Formula; System; Method; Remark; ¹⁷O quadrupole coupling constant (C_Q) [MHz]; EFG asymmetry parameter η
reduced-density amorphous InGaZnO₄ (ρ = 5.24 g cm⁻³); "O atom (bonded to 1 In, 1 Ga and 1 Zn; to 1 In, 1 Ga and 2 Zn without the defect; 3.37 Å from the defect) at interstitial H (charge -1; as a hydroxyl; nearest metals Ga at 2.5 Å, In at 2.6 Å, In at 2.9 Å, Ga at 2.9 Å and In at 3.0 Å)"; r2SCAN meta-GGA; "such values missed their lab check; a learned potential made the glass; metals trap two of the electrons, and in HSE06 such forms are almost never as stable as charge +1; includes a lasting rearrangement of the glass"; 3.98; 0.17